Computed values

With r2SCAN, we obtain for SrNiCuSi2 (I-4m2) a spectral width of the indefinite-permittivity range of 0.00 eV and a mean interband ε″ (800–2500 nm) of 17.

Calculations on tetragonal Ca2Al(SO4)2ClF2·4H2O (I4/m) with r2SCAN yield an electron eff. mass (ab plane) of 0.53 mₑ and an electron m* (∥ c) of 0.51 mₑ.

With r2SCAN, we obtain for hexagonal NdNiIn (P-62m) a Ni–In nearest-neighbor distance of 2.70 Å and a Nd–Ni nearest-neighbor distance of 3.00 Å.

With r2SCAN+rVV10 shifted to the HSE06 gap, we obtain for trigonal CsMgScI6 (P312) a long-wavelength limit of the optical refractive index n_∞ of 1.91, an ε_∞ of 3.65, a refractive index n (λ = 589 nm) of 1.99, a long-wavelength Δn of 0.031, an optical birefringence at 589 nm of 0.046 and an Abbe number V_d of 15.

With HSE06, we obtain for monoclinic CaCoN3 (C2/m) a calculated bandgap of 1.61 eV.

Calculations on monoclinic Ca2Zn2Al (C2/m) with r2SCAN yield a small-sphere absorption in water over the 400–700 nm range of 25 μm²/μm³ and a small-sphere absorption in water over the 700–1350 nm range of 5.0 μm²/μm³.

With r2SCAN+U, we obtain for triclinic PdVF6 (P-1) a m_h at 14° to [001] of 3.4 mₑ, an effective mass of holes at 13° to the b-axis of 6.4 mₑ and a hole effective mass along a* of 46 mₑ.

Calculations on monoclinic C21H16Cl2O (C2/c) with r2SCAN+rVV10 yield a volume of 10.0 Å³ per atom.

Calculations on tetragonal Y2Rh3CuGa4 (P-4m2) with r2SCAN yield a small-sphere absorption in water over the 400–700 nm range of 21 μm²/μm³ and a small-sphere absorption in water over the 700–1350 nm range of 4.8 μm²/μm³.

Calculations on kieserite-type CoSeO4·H2O with r2SCAN+U shifted to the HSE06 gap yield an E_onset (direct absorption, α = 1/μm) of 4.93 eV, a calculated offset of the absorption onset above the band gap of 0.48 eV, an E_onset (direct absorption, α = 10/μm) of 5.58 eV, a coefficient of direct absorption for 589 nm light of 0.00 per μm and a theoretical maximum power conversion efficiency of a 0.5 μm thick solar cell from direct absorption of 0.0 %.

With r2SCAN, we obtain for tetragonal Ca2PdPt4Sb3 (P-4m2) a lightness (L*) of 74, a CIE 1976 a* coordinate of 3, a b* value of 10 and a chroma in the CIE L*a*b* colour space of 10.

Calculations on hexagonal Ru6CuP4 (P-6m2) with r2SCAN yield an intensity reflection coefficient at 450 nm of 49 %, an intensity reflection coefficient at 550 nm of 53 %, an intensity reflection coefficient at 633 nm of 56 % and an intensity reflection coefficient at 650 nm of 55 %.